Computed values

Compound, Case, Functional, Remark, Result
an O vacancy with added N near the interface of amorphous Al2O3 on amorphous In3GaZn2O8, 2.6 Å into the amorphous In3GaZn2O8 from interface 1, TASK, one site in one model; a metastable level in HSE06; the glass itself may hold the carrier; the defect moves or rebonds away from this site; includes a wider rearrangement of the stack; the same calculation in HSE06 missed its lab check, transition level above valence band of amorphous In3GaZn2O8 (+4/+3) 1.36 eV; transition level above valence band of amorphous In3GaZn2O8 (+3/+2) 0.90 eV
N on O's site near the interface of amorphous HfO2 on amorphous In3GaZn2O8, "2.6 Å into the amorphous In3GaZn2O8 from interface 1, at a site bonded to 3 In + 1 Zn", HSE06, one site in one model; a metastable level; the glass itself may hold the carrier; this method missed its lab check, transition level above valence band of amorphous In3GaZn2O8 (0/-1) 1.28 eV; transition level below conduction band of amorphous In3GaZn2O8 (0/-1) 0.98 eV; transition level above valence band of amorphous HfO2 (0/-1) 1.59 eV; transition level below conduction band of amorphous HfO2 (0/-1) 3.96 eV